| compound | symmetry | theory | result |
|---|---|---|---|
| Nb13AgO33 | C2 | r²SCAN shifted to the HSE06 gap | static index of refraction (electronic only) 2.15; high-frequency relative permittivity 4.63; refractive index at 589 nm 2.22; long-wavelength Δn 0.072; birefringence Δn at 589 nm 0.085; reciprocal dispersive power 22 |
| Na5SiAs3 | P21/c | r²SCAN | mean Bader atomic volume of sodium 10.6 Å³; mean Bader atomic volume of silicon 15.0 Å³; mean Bader atomic volume of arsenic 45.4 Å³ |